LaRh$_2$B$_2$O [No. 139], +3% [110]/[001] shear strain / HSE06 / electronic density of states near the Fermi level (within about 0.2 eV): 0.278 states/eV per atom / E(ε) − E(0): 3.261 meV/atom / shearing stress (τ): 2.852 GPa
LaScIr [P4/nmm] / vdW-DF2 / electronic density of states near the Fermi level (within about 0.2 eV): 1.382 states/eV per atom
WTaRh$_6$ [No. 187] / PBEsol / electronic density of states near the Fermi level (within about 0.2 eV): 0.625 states/eV per atom / Hill shear modulus: 157.4 GPa / VRH Young's modulus: 403.4 GPa / elastic stiffness c11: 525.0 GPa / elastic stiffness c12: 197.5 GPa / elastic stiffness c13: 184.7 GPa
YPt$_3$P [No. 99], (001) biaxial strain, ε = -2% / r2SCAN / electronic density of states near the Fermi level (within about 0.2 eV): 0.370 states/eV per atom / E(ε) − E(0): 13.53 meV/atom / ⟨σ$_∥$⟩ (tension positive): -6.514 GPa
V$_3$W$_2$ [No. 139] / r²SCAN-L / electronic density of states near the Fermi level (within about 0.2 eV): 1.092 states/eV per atom
Ba2Zn [Amm2] / HISS / electronic density of states near the Fermi level (within about 0.2 eV): 0.768 states/eV per atom / mean carrier speed at the Fermi energy: 3.536 10⁵ m/s
RuAgGaAl [No. 216] / r2SCAN / electronic density of states near the Fermi level (within about 0.2 eV): 0.456 states/eV per atom / mean carrier speed at the Fermi energy: 6.549 10⁵ m/s / Drude plasma energy ħω_p averaged over directions: 6.420 eV / mean ρ$_0$ × λ over crystal directions: 9.232 10⁻¹⁶ Ω m²
AuAg$_4$In$_3$ [No. 187] / AM05 (remark: doubtful) / electronic density of states near the Fermi level (within about 0.2 eV): 0.351 states/eV per atom
Hf$_3$TiC$_2$Si$_2$ [No. 156] / r²SCAN+rVV10 / electronic density of states near the Fermi level (within about 0.2 eV): 0.324 states/eV per atom
Cd2MgSe2Te [Immm] / HSE06 / electronic density of states near the Fermi level (within about 0.2 eV): 0.036 states/eV per atom
CaPtAsN [No. 129] / HSE03 / electronic density of states near the Fermi level (within about 0.2 eV): 0.386 states/eV per atom
Ti$_3$Os [No. 71] / HSEsol / electronic density of states near the Fermi level (within about 0.2 eV): 0.745 states/eV per atom / mean carrier speed at the Fermi energy: 3.245 10⁵ m/s
AuZnIn [No. 216] / r2SCAN / electronic density of states near the Fermi level (within about 0.2 eV): 0.330 states/eV per atom / mean carrier speed at the Fermi energy: 12.98 10⁵ m/s / Drude plasma energy ħω_p averaged over directions: 8.573 eV / mean ρ$_0$ × λ over crystal directions: 9.134 10⁻¹⁶ Ω m²
Ag$_2$In [No. 63] / r2SCAN / electronic density of states near the Fermi level (within about 0.2 eV): 0.263 states/eV per atom
CaPdGa$_2$Ge [No. 107] / HSE12 / electronic density of states near the Fermi level (within about 0.2 eV): 0.218 states/eV per atom
YIrP [No. 189] / MS-PBEl / electronic density of states near the Fermi level (within about 0.2 eV): 0.440 states/eV per atom
Lu$_2$InGe [No. 38] / mBEEF / electronic density of states near the Fermi level (within about 0.2 eV): 0.548 states/eV per atom / mean carrier speed at the Fermi energy: 4.528 10⁵ m/s
PdPtBr$_6$ [No. 148] / SOGGA (remark: doubtful: a missing or small moment may come from starting with too little spin, or none) / electronic density of states near the Fermi level (within about 0.2 eV): 0.698 states/eV per atom
PdZn$_2$ [No. 164] / LDA / electronic density of states near the Fermi level (within about 0.2 eV): 0.346 states/eV per atom / mean carrier speed at the Fermi energy: 8.548 10⁵ m/s
Ga$_2$AlAsSb$_2$ [No. 119] / LDA / electronic density of states near the Fermi level (within about 0.2 eV): 0.371 states/eV per atom
CoRu$_7$ [No. 225] / PBEsol / electronic density of states near the Fermi level (within about 0.2 eV): 0.987 states/eV per atom / Hill shear modulus: 213.9 GPa / VRH Young's modulus: 528.7 GPa / elastic stiffness c11: 538.1 GPa / elastic stiffness c12: 230.8 GPa / elastic stiffness c44: 267.1 GPa
AlAgCu$_2$ [No. 99] / r2SCAN / electronic density of states near the Fermi level (within about 0.2 eV): 0.254 states/eV per atom / mean carrier speed at the Fermi energy: 11.36 10⁵ m/s / Drude plasma energy ħω_p averaged over directions: 8.215 eV / bare in-plane plasma frequency ω$_p$,ab: 8.273 eV / intraband plasma frequency ω$_p$ (E ∥ c): 8.097 eV / mean ρ$_0$ × λ over crystal directions: 8.514 10⁻¹⁶ Ω m²
Zr$_2$HgN [No. 63] / r²SCAN+D3(BJ)+SOC / electronic density of states near the Fermi level (within about 0.2 eV): 0.469 states/eV per atom
Si$_2$Se$_3$ [No. 166] / vdW-DF-cx / electronic density of states near the Fermi level (within about 0.2 eV): 0.322 states/eV per atom